Calculated properties

When Co1 Fe1 Pt6 [Fm-3m] is calculated with DFT (PBEsol), the heat of formation is -0.11 eV/atom. When In3 Pt4 Sc1 [C2/m] is calculated with r2SCAN+SOC (remark: doubtful: the cells may differ in a second way, such as a distortion that only some of them made, so their differences needn't come from the stated change), the density of states N(E) averaged over approximately E_F ± 0.4 eV is 0.353 states/eV per atom. We ran DFT (PBEsol) on a neutral U vacancy in Ba2UNiO6 [Fm-3m] (40-atom cell) and found that its avg. 1NN radial relaxation around the defect (+ outward, − inward) is 0.228 angstrom and its maximum host-atom displacement Δr_max is 0.266 angstrom. We ran optB88-vdW on the neutral point defect P_Sb in Al1 Ga1 P1 Sb1 [P2/m] (32-atom supercell, referenced to the pure elements) (remark: doubtful: it includes the strain energy of another functional's geometry) and found that its formation energy is -1.08 eV.